When a neutral Rh interstitial in La2RhGe [Amm2] (24-atom cell) is calculated with r²SCAN+SOC, the N(E) within ~0.4 eV of EF is 0.687 states/eV per atom.
When the point defect Fe_Rh in LiRhGa2 [Fm-3m] (1 out of 8) is calculated with PBEsol, the N(E) within ~0.4 eV of EF is 0.402 states/eV per atom, the spin polarization around the Fermi energy is -4.23 % and the max. atomic spin moment ms is 1.436 Bohr magnetons.
We ran PBEsol on 6R-tantalum diselenide [R3m] and found that its N(E) within ~0.4 eV of EF is 0.549 states/eV per atom.
When the neutral point defect v_Pt in FePtNi2 [I4/mmm] (32-atom supercell) is calculated with SOGGA, the N(E) within ~0.4 eV of EF is 0.982 states/eV per atom, the spin polarization around the Fermi energy is -48.56 %, the cell spin magnetic moment is 36.64 Bohr magnetons and the max. atomic spin moment ms is 3.010 Bohr magnetons.
We ran r²SCAN+D3(BJ) on the point defect Mg_Cu in L12 AuCu3 (doped with 8.33% magnesium) and found that its N(E) within ~0.4 eV of EF is 0.270 states/eV per atom.
When the point defect Zn_Pt (next to 4 Au and 8 Pt) in CrPt6Au [P4/mmm] (1 out of 24) is calculated with r²SCAN+rVV10, the N(E) within ~0.4 eV of EF is 0.957 states/eV per atom, the spin polarization around the Fermi energy is 26.57 %, the cell spin magnetic moment is 10.42 Bohr magnetons and the max. atomic spin moment ms is 2.882 Bohr magnetons.
When W5Mo5Ge6 [P1] is calculated with r2SCAN, the N(E) within ~0.4 eV of EF is 0.600 states/eV per atom.
When Sr2Ca6RhAg [Fm-3m] is calculated with PBEsol, the N(E) within ~0.4 eV of EF is 0.771 states/eV per atom.
When ZrTi2TaGe2 [P4mm] is calculated with PBEsol, the N(E) within ~0.4 eV of EF is 0.684 states/eV per atom.
When NbAgIn2 [P4/mmm] is calculated with HSE06, the N(E) within ~0.4 eV of EF is 0.230 states/eV per atom.
We ran r²SCAN+SOC on the neutral point defect La_Au (5-fold site) in LaAu2Ge2 [P4/nmm] (30-atom supercell) and found that its N(E) within ~0.4 eV of EF is 0.360 states/eV per atom.
We ran vdW-DF3-opt1 on the point defect Co_Ni (6-fold site) in Ti4Ni7Ge6 [Im-3m] (1 out of 14) and found that its N(E) within ~0.4 eV of EF is 0.880 states/eV per atom.
When the neutral point defect v_Cu (site 3 of 5) in AgCu9 [Cmmm] (50-atom supercell) is calculated with HSE06, the N(E) within ~0.4 eV of EF is 0.203 states/eV per atom.
When O substituting for N (site 2 of 7) in Hf2Zr2Ti3N7 [R3m] (14.3% O) is calculated with OFR2, the N(E) within ~0.4 eV of EF is 0.394 states/eV per atom.
We ran PBEsol on the neutral point defect v_Se (next to 3 Cr) in Cr3GaTiSe8 [R3m] (26-atom supercell) (remark: doubtful: the moment doesn't fit the electron count, so bands are partly filled on this k-mesh) and found that its N(E) within ~0.4 eV of EF is 0.327 states/eV per atom, its spin polarization around the Fermi energy is -1.94 %, its cell spin magnetic moment is 19.06 Bohr magnetons and its max. atomic spin moment ms is 3.044 Bohr magnetons.
When the point defect In_Sn in MgRhCuSn [F-43m] (doped with 12.5% indium) is calculated with BEEF-vdW, the N(E) within ~0.4 eV of EF is 0.415 states/eV per atom.
When the point defect W_Mo in UMoC2 [Pnma] (doped with 12.5% tungsten) is calculated with r2SCAN, the N(E) within ~0.4 eV of EF is 0.939 states/eV per atom.
When the point defect Cr_W in tungsten diarsenide [C2/m] (1 out of 12) is calculated with HSE06, the N(E) within ~0.4 eV of EF is 0.247 states/eV per atom, the spin polarization around the Fermi energy is -3.67 %, the cell spin magnetic moment is 2.762 Bohr magnetons and the max. atomic spin moment ms is 2.996 Bohr magnetons.
When the point defect Br_S (next to 1 Ag and 3 Ni) in Ni6AgS8 [R-3] (1 out of 16) is calculated with PBEsol, the N(E) within ~0.4 eV of EF is 0.597 states/eV per atom.
We ran HISS on Ti2WTa2C5 [R3m] and found that its N(E) within ~0.4 eV of EF is 0.229 states/eV per atom.
When the neutral point defect v_Ta in Ta4CoAl [P4/mcc] (24-atom supercell) is calculated with r²SCAN+rVV10, the N(E) within ~0.4 eV of EF is 0.798 states/eV per atom.
We ran r²SCAN+SOC on Nb substituting for V (next to 4 Pt and 10 V) in V7Pt [I4/mmm] (1 in 28) and found that its N(E) within ~0.4 eV of EF is 0.859 states/eV per atom.
We ran AM05 on the point defect Li_Sn in diamond cubic tin (1 out of 32) and found that its N(E) within ~0.4 eV of EF is 0.288 states/eV per atom.
When TaSn4S5Se5 [Cm] is calculated with HSE06+D3(BJ), the N(E) within ~0.4 eV of EF is 0.095 states/eV per atom.